PBEsol gives a (1 1 1)-oriented surface of cubic diamond (C) (10.3 Å film, hydrogen-capped) an electron affinity (EA) of 0.8 eV.